With HSE06 on r2SCAN geometries, we obtain for the recoil ejection of SiF2(OH) from the surface of α-cristobalite SiO₂(101) with 4.9 F per nm², after adding 3.7 HF per nm² (COM kick to SiF₂(OH) along the outward normal, 1 Si-O bond to slab, group's Si at depth 1.03 Å from topmost atom, A_cell = 1.63 nm², T = 0 K) (remark: not checked against measurements) a frozen-fragment dissociation energy for loss of neutral SiF₂(OH) of 6.50 eV.
Calculations on the recoil ejection of Mo from the surface of clean Mo(110) surface after addition of 3.6 N/nm² (out-of-plane outward kick to Mo, surface bonds 10 Mo-Mo and 1 Mo-N, 1.08 Å below the highest atom, 0.84 nm² cell, T 0 K) with PBEsol on r2SCAN geometries (remark: the same calculation in r2SCAN missed its lab check on differences between elements' cohesive energies) yield an energy required to fully detach neutral Mo without re-optimisation of any atomic positions of 10.38 eV.
Calculations on the recoil ejection of F from the surface of hydroxylated monoclinic HfO2(001), with 7.6 bridging OH per nm², then modified (OH replaced by F: 0.9 per nm²) (F atom 0.60 Å below the topmost atom, with 2 F-Hf bonds to the surface, recoil along the outward surface normal, 1.06 nm² cell, 0 K) with r2SCAN+rVV10 on r2SCAN geometries (remark: not checked against measurements) yield an energy required to fully detach neutral F without re-optimisation of any atomic positions of 7.40 eV.
With HSE06 on r2SCAN geometries, we obtain for the recoil ejection of F from the surface of initially bare diamond(100), with symmetric dimers (2×1), then modified (added F: 4.0 per nm²) (F recoil perpendicular to and away from the surface, outermost site, 1 F–C surface bond, cell area 1.01 nm², 0 K) (remark: the same calculation in r2SCAN missed its lab check on differences between elements' cohesive energies) an energy required to fully detach neutral F without re-optimisation of any atomic positions of 5.05 eV.
With r2SCAN, we obtain for the recoil ejection of H from the surface of Si(100)-2×1 fully covered by H-Si-Si-H dimers (θ = 50° from the outward normal, φ random over open azimuths, highest atom H bound to the surface by 1 H-Si bond, 1.18 nm² cell, T = 0 K) (remark: this method missed its lab check on differences between elements' cohesive energies) an energy required to fully detach neutral H without re-optimisation of any atomic positions of 3.51 eV.
Calculations on the recoil ejection of Ge from the surface of p(2×2) buckled-dimer model of the bare Si₀.₅Ge₀.₅(100) surface (out-of-plane outward kick to Ge, surface bonds 3 Ge-Ge and 1 Ge-Si, 1.50 Å below the highest atom, 1.22 nm² cell, T 0 K) with PBEsol on r2SCAN geometries (remark: not checked against measurements) yield an energy required to fully detach neutral Ge without re-optimisation of any atomic positions of 6.86 eV.
Calculations on the recoil ejection of F from the surface of clean Al(110) surface after addition of 6.7 F/nm² (F recoil perpendicular to and away from the surface, outermost site, 1 F–Al surface bond, cell area 0.90 nm², 0 K) with r2SCAN+rVV10 on r2SCAN geometries (remark: the same calculation in r2SCAN missed its lab check on differences between elements' cohesive energies) yield an energy required to fully detach neutral F without re-optimisation of any atomic positions of 7.25 eV.
Calculations on the recoil ejection of Br from the surface of bare p(2×2) buckled-dimer (100) surface of germanium modified by adding 3.1 HBr per square nanometer (Br recoil perpendicular to and away from the surface, outermost site, 1 Br–Ge surface bond, cell area 1.28 nm², 0 K) with r2SCAN (remark: this method missed its lab check on differences between elements' cohesive energies) yield an energy required to fully detach neutral Br without re-optimisation of any atomic positions of 3.28 eV.